Calculated properties

When K2Ag2SeTe (P4mm) (+2.4% uniaxial strain along [001], other dimensions held) is calculated with DFT-LDA, the calculated smallest direct gap is 0.304 eV.
When NaLiSb2F12 (R-3m) is calculated with HSE06@PBE, the calculated smallest direct gap is 7.176 eV.
When Ga1 Si1 V6 (#200) (-4.5% biaxial strain in the (001) plane) is calculated with DFT-LDA, the density of states within about 0.2 eV of the Fermi level is 1.157 states/eV per atom.
We ran DFT (r2SCAN) on Cu3 S1 Se2 (#156) and found that its density of states within about 0.4 eV of the Fermi level is 0.344 states/eV per atom.
We ran rSCAN on Ba1 Cu1 Fe1 O5 Y1 (#99) and found that its density of states within about 0.2 eV of the Fermi level is 0.106 states/eV per atom, its spin polarisation near the Fermi level is 22.64 % and its largest spin moment on one atom is 3.598 μB.
We ran GW (G₀W₀@PBE) on B3 Ga1 N3 P1 (#156) and found that its calculated smallest direct gap is 1.859 eV.
We ran PET-MAD-S 1.6 (machine-learned potential) on delta′-NbN (remark: without LO-TO splitting) and found that its top optical phonon is 662 cm⁻¹.
When VNb5N6 (P-6m2) (-2% biaxial strain in the (11-20) plane) is calculated with DFT (PBE), the density of states within about 0.4 eV of the Fermi level is 0.278 states/eV per atom, the energy relative to the unstrained cell is 17.86 meV/atom and the mean in-plane stress, positive in tension is -13.89 GPa.
When Co1 O6 Pb2 Re1 (#87) is calculated with PBE+U (remark: doubtful), the net moment is 0.21 μB per atom.
We ran DFT (PBE) on HfSnC2 (Cm) (+1.5% shear strain between [010] and [001]) and found that its energy relative to the unstrained cell is 0.787 meV/atom and its shear stress is 1.033 GPa.
We ran DFT-LDA on Cu1 F4 P1 (#166) and found that its mean electron mass is 1.20 electron masses.
When L12 AuTi3 is calculated with DFT-LDA, the calculated band gap is 0.00 eV. Experimentally, AuTi3 (A15, Pm-3n) has a band gap of 0 eV (a metal, no gap).
When Ge1 O6 Si2 (#21) is calculated with HSEsol, the calculated smallest direct gap is 6.182 eV.
We ran HSE06@PBE on wolframite InTaO4 and found that its calculated smallest direct gap is 5.602 eV.
We ran PET-MAD-S 1.6 (machine-learned potential) on Rb1 Se6 Te2 (#166) and found that its shear modulus (Hill average) is 4.36 GPa, its Young's modulus (Hill average) is 12.29 GPa, its elastic constant C11 is 29.42 GPa, its elastic constant C12 is 19.21 GPa, its elastic constant C13 is 15.74 GPa and its elastic constant C33 is 43.31 GPa.
When Hf2 O9 Sr3 Zr1 (#123) is calculated with DFT (r2SCAN), the calculated smallest direct gap is 4.377 eV.
We ran PET-OMAD-S (machine-learned potential) on Ge4 Ni1 Ru1 (#166) and found that its volume is 15.8 Å³ per atom.
When Cd2SSe (P4/mmm) is calculated with DFT (PBEsol), the density of states within about 0.2 eV of the Fermi level is 0.124 states/eV per atom.
We ran DFT (PBEsol) on Hf1 O4 Zr1 (#14) (+1.5% biaxial strain in the (001) plane) and found that its longest distance from Zr to its first shell of neighbours is 2.117 Å and its strain normal to the (001) plane is -1.224 %.
We ran PBE+D3(BJ) on ScB2As3 (P-3m1) (on the lattice of AlB2As3) and found that its density of states within about 0.4 eV of the Fermi level is 0.533 states/eV per atom.
When Mn4InAlB4 (Cmmm) is calculated with AM05, the net moment is 0.36 μB per atom.
We ran DFT-LDA on MnBr2 (R-3m) (remark: not the ground state) and found that its volume is 24.4 Å³ per atom.
When B2 Fe3 Ni1 (#42) is calculated with DFT (r2SCAN), the net moment is 1.16 μB per atom.
When Co3 In1 N1 (#221) (-2% uniaxial strain along [111]) is calculated with SevenNet-l3i5 (machine-learned potential), the energy relative to the unstrained cell is 1.378 meV/atom and the uniaxial stress, positive in tension is -1.921 GPa.